formula  symmetry  case  theory  bulk modulus K [GPa]
indium gallium nitride (InGaN2)  P3m1, no. 156  +2.4% biaxial strain in the (0001) plane  PBEsol  134
BaLi5  P6/mmm  -  LDA  13
C15 Au2Bi  -  -  PBEsol  123
zirconium vanadium boride (ZrVB2)  P4/mmm, no. 123  -  PBEsol  191